Calculated properties

Pd2Si (space group P-62m), Si on Pd's site paired with one Pd vacancy by RPBE (remark: the same calculation in r2SCAN missed its lab check on diffusion in compounds; its lowest form is 2 × Pd vacancy plus Si interstitial; a lower path may exist; may not be converged with the cell's size; may depend on the cell's size; the crystal distorts easily, so it may depend on the cell) → activation energy of diffusion, formation plus migration (along c, stoichiometric crystal at 300 °C) 3.38 eV
single silicon atom adsorbed on the Ir/Si-terminated (010) face of IrSi in the MnP structure, bulk-truncated surface by r2SCAN meta-GGA (remark: this method missed its lab check on pure metals' adatoms; the perfect crystal would probably distort at 0 K; this ideal face wouldn't be stable in equilibrium; the crystal distorts easily, so it may depend on the cell; may not be converged with the cell's size) → activation energy of diffusion, formation plus migration (along [100], stoichiometric crystal at 300 °C) 1.58 eV, activation energy of diffusion, formation plus migration (across [100], stoichiometric crystal at 300 °C) 1.87 eV
IrAl (space group Pm-3m), Ir-Al divacancy by GGA-PBEsol (remark: the same calculation in r2SCAN missed its lab check on diffusion in compounds; pairs of vacancies form at almost no cost in this crystal; a lower path may exist) → activation energy of diffusion, formation plus migration (stoichiometric crystal at 300 °C) 3.34 eV